Simulation summary

Compound, Space group, Case, Functional, Remark, Result
step MoO₂F₂* + B* → MoO₂F* + BF* on Mo(110) with a preadsorbed B coverage of 23.2 nm⁻², -, 1.12 nm² cell, harmonic transition-state theory on RPBE//rev-vdW-DF2, "may be too fast, as any rise to the separated fragments isn't counted", base-10 logarithm of the per-site forward rate constant in s⁻¹ at 200 °C and unit coverages 4.4; base-10 logarithm of the per-site forward rate constant in s⁻¹ at 300 °C and unit coverages 5.8; base-10 logarithm of the per-site forward rate constant in s⁻¹ at 400 °C and unit coverages 6.8
α-cristobalite SiO₂(101) with 4.9 Q³ silanols/nm², -, "surface O atom (bonded to Si, and to Hf of the adsorbate; 0.3 Å below the adsorbate-free surface's top heavy atom) beside the adsorbed product of the step O-Hf(NEtMe)3* + H → O-Hf(NEtMe)2* + HNEtMe (earlier: Hf(NEtMe)4 binds at O-H and loses NEtMe as HNEtMe), coverage 0.61 per nm²", r²SCAN ΔSCF on r²SCAN+rVV10 geometries, "its lab check passed, but had no case like this; the product may have lower forms", O 1s core-electron binding energy (CEBE) from the adsorbate-free substrate's vacuum level on a scale anchored to one measured line 536.28 eV; O 1s BE shift from the substrate signal -1.70 eV; ΔBE_initial(O 1s) vs. substrate peak -0.95 eV; relaxation contribution to the O 1s chemical shift with respect to the substrate peak -0.75 eV
LiLaSn₂, Cmcm, "r2SCAN structure, axes c < a < b", LAK, -, average Fermi velocity 6.96 ×10⁵ m/s
the reaction RuH* → Ru* + H* on Ru(0001), -, -, rev-vdW-DF2, this method missed its lab check, energy barrier for the surface reaction from the adsorbed initial state 0.14 eV
amorphous HfO2 with 6.7 OH per nm², -, "reaction O-H* + Hf(MeCp)2Me(OMe) → O-Hf(MeCp)2Me* + MeOH (Hf(MeCp)2Me(OMe) = methoxo(methyl)bis(methylcyclopentadienyl)hafnium) at a full inhibitor layer of bis(dimethylamino)dimethylsilane (bound by SiMe2(NMe2)2 + H* → SiC4H12N* + C2H7N; 1.7 per nm²), less one molecule per cell,, 1.19 nm² cell, gas at 10 Pa", transition-state theory on ωB97M-V//r²SCAN+rVV10, not checked against measurements; a spectator ligand has slipped on or left its metal; one patch of a glass that a learned potential made; with estimated vibrations, "log10 of the site-normalised net rate (s⁻¹) at 150 °C, parallel reactions not considered -2.2; log10 of the site-normalised net rate (s⁻¹) at 250 °C, parallel reactions not considered -0.8; log10 of the site-normalised net rate (s⁻¹) at 350 °C, parallel reactions not considered -1.4"
interstitial H in amorphous In-Ga-Zn oxide (In:Ga:Zn = 2:1:1), -, "mean over samples, Fermi level at the conduction band minimum, against ½H2", DD-PBE0, "a learned potential made the glass; the activation energy is too high, to judge by measurements", "sum of the lowest formation energy and the long-range migration barrier, charge +1 0.47 eV"
β-Si₃N₄, P6₃/m, "N-site O (O_{N}), 2c (on the threefold axis) N site, charge -1", HSE06, its small supercell probably lowers the symmetry, distance r(O–Si) to the 2 nearest Si atoms adjacent to O or to its site before relaxation 1.63 Å; k_stretch(O–Si) for the 2 nearest Si neighbouring O or its starting site 22.7 eV/Å²; O–Si distance for the 3rd nearest Si atom among the neighbors of O and of its initial site 3.45 Å; radial force constant for the 3rd shortest O–Si contact (counting Si atoms neighbouring O or its unrelaxed site) -0.5 eV/Å²
gaseous ReI4, -, name: rhenium tetraiodide, ωB97M-V without VV10//ωB97X-D3(BJ), not checked against measurements, average static electronic dipole polarizability 28.8 Å^3
OH⁻-induced splitting of GeH(OH)₂-SiH₃ (SiGe model cluster) at its Ge–Si bond under aqueous conditions, -, "3 further explicit waters, etchant at 1 mol/L, associative path", ωB97M-V/SMD//B3LYP-D4, this method missed its lab check, "E_el(reactant complex) − E_el(separated reactants) -54.7 kJ/mol; electronic energy ΔE of transition state 1 (hydrogen transfer and Ge–O bond formation) referenced to the free reactants -30.1 kJ/mol; ΔE_el (separated reactants → INT1 adduct) -56.1 kJ/mol; ΔE(TS2, Ge–Si cleavage) relative to separated reactants 10.5 kJ/mol; electronic energy of the second intermediate (bond cleaved, new group on the central atom) relative to the separated reactants -2.0 kJ/mol; electronic energy change from the separated reactants to transition state 3 (hydrogen transfer) 18.0 kJ/mol"
B-Ta2O5, C2/c, Rh on Ta's site, DD-RSH-CAM, -, lowest stable charge state -3 e
Cu, Fm-3m, "complex of an interstitial B atom and a substitutional S_Cu defect, 108-site supercell", PBEsol on rescaled r²SCAN geometries, not checked against measurements; the lone B has another site of nearly the same energy, binding energy E_b in the most energetically favorable arrangement identified (positive values indicate attraction) 0.523 eV
"InGaZnO₄ (amorphous, quench rate = 270 K/ps)", -, "O atom (bonded to 1 Ga and 2 Zn; to 1 Ga and 3 Zn without the defect; 3.12 Å from the defect) at an O vacancy holding one H (charge -1; as H on metal; the missing O was bonded to 2 In and 1 Ga; nearest metals Zn at 1.5 Å, In at 1.9 Å, Zn at 2.1 Å, Zn at 2.6 Å and Ga at 3.0 Å)", LAK on r²SCAN geometries, "such values missed their lab check; a learned potential made the glass; metals trap two of the electrons, and in HSE06 such forms are almost never as stable as charge +1; includes a lasting rearrangement of the glass; the sign means little, as η is near 1", ¹⁷O quadrupole coupling constant (C_Q) -3.54 MHz